DFT results

When La8LuSc5Al2O24 (P-1) is calculated with HSE06, the calculated E_g (with SOC) is 5.92 eV. We ran r²SCAN on Ni2Cu3Zn4Ga (No. 123) (spin-orbit: if heavy) and found that its r2SCAN resistivity of a square wire of width 8 nm at 300 K, including any spin-orbit correction is 14.2 μΩ cm. When Sb2Se5 (Cc) is calculated with r²SCAN+rVV10, the formation energy per atom is -0.11 eV atom⁻¹. We ran HSE06 on defect chalcopyrite ZnGa2S4 (I-4) and found that its calculated E_g (direct) is 3.54 eV and its calculated E_g (with SOC) is 3.51 eV. We ran r²SCAN+U on GaV2O4F (No. 12) and found that its bulk modulus B is 104 GPa. When NaHoTe2 (No. 166) (carriers: electrons) is calculated with a thermal average over PBEsol's bands (fitted to HSE06's), the electron conductivity effective mass (HSE06) is 0.443 m_0. When MgCdS2 (No. 156) is calculated with HSE06, the calculated VBM–CBM gap is 2.60 eV. When NiGeTe (No. 198) is calculated with r²SCAN, the bulk modulus B is 98 GPa. When the (100) surface of NOF3 (Pnma) is calculated with r²SCAN+rVV10, the surface energy is 0.08 J/m2. When Cu5Te4 (No. 25) is calculated with GGA-PBEsol, the bulk modulus B is 50 GPa. We ran Boltzmann equation in r²SCAN+U on Co3Mn5O16 (No. 8) (remark: without scattering by spins) and found that its κ_lat anisotropy ratio (max/min) at 300 K from BTE calculations using r2SCAN with a Hubbard U correction is 1.22, its lattice thermal conductivity along the least conductive direction at 300 K (BTE, r2SCAN+U) is 32.56 W/(m·K) and its κ_l,avg at T = 300 K from r²SCAN+U is 36.7 W/(m·K). When Ba4Re6O19 (No. 197) is calculated with a learned potential, Reuss's bound at 300 K, on a structure that the potential relaxed and DFT didn't, the Reuss-averaged bulk modulus B_R at 300 K (ML potential) is 127.6 GPa. We ran r²SCAN on the (210) facet of BaLaAlGeO6 (No. 216) and found that its surface energy is 1.39 J/m2. When Co4Ge3Sb6Te3 (No. 148) is calculated with HSE06, the calculated E_g (direct) is 0.96 eV. We ran r²SCAN on CuBe4 (No. 87) and found that its resistivity ρ at 300 K is 7.4 μΩ cm. We ran vdW-DF-cx on GeSeS (Pnna) and found that its mean atomic volume is 23.5 Å³/atom.